Computed values

DFT-PBE gives rhombohedral In4Al3P3As4 [R3m, #160] a formation energy of -0.37 eV/atom.
SCAN gives SrInVO4 [I4mm] (at 5 GPa) (remark: doubtful: a missing or small moment may come from starting with too little spin, or none) an average DOS within approximately ±0.2 eV of the Fermi level of 0.321 states/eV per atom.
WC predicts that SrNi2As2 [P4/nmm] (on the lattice of SrPt2As2) has an average DOS within approximately ±0.2 eV of the Fermi level of 0.745 states/eV per atom.
DFT-PBE predicts that orthorhombic Au4PbGeP4 [Amm2, #38] (+0.75% isotropic strain within the (010) plane) has an average DOS within approximately ±0.2 eV of the Fermi level of 0.340 states/eV per atom, an elastic strain energy of 1.690 meV atom⁻¹ and an average of the two in-plane principal stresses (tension taken as positive) of 1.699 GPa.
PBE+U predicts that monoclinic vanadium bismuth oxide V4BiO10 [C2/m, #12] has a highest spin moment of any atom of 1.060 Bohr magnetons.
rVV10 gives hexagonal niobium tungsten selenide NbW3Se8 [P-6m2, #187] a bulk modulus K of 51 GPa.
rev-vdW-DF2 predicts that hexagonal SbI3 [P63, #173] has an effective mass of electrons of 0.42 m₀.
DFT-PBEsol predicts that monoclinic GeSiO4 [C2/m, #12] (1.5 GPa) has a largest O–ligand distance in the first coordination shell of 1.923 Å and a volumetric strain of -0.579 %.
DFT-PBEsol gives tetragonal niobium phosphide NbP [I41md, #109] (5 GPa) a volumetric strain of -2.369 %.
DFT-PBEsol gives tetragonal bismuth chromium oxide BiCrO3 [P4mm, #99] (6 GPa) (remark: doubtful) an average DOS within approximately ±0.2 eV of the Fermi level of 0.082 states/eV per atom and a spin polarisation near the Fermi level of 80.52 %.
PET-OMat-S (machine-learned potential) gives half-Heusler HfNiSi (under biaxial strain of -2.25% in the (001) plane, other dimensions fixed) an elastic strain energy of 20.54 meV atom⁻¹ and an average of the two in-plane principal stresses (tension taken as positive) of -9.622 GPa.
DFT (r2SCAN) predicts that rhombohedral In4SiGe3O14 [R-3m, #166] (uniaxial [1-100] strain of -3%, laterally clamped) has an effective mass of electrons of 0.24 m₀.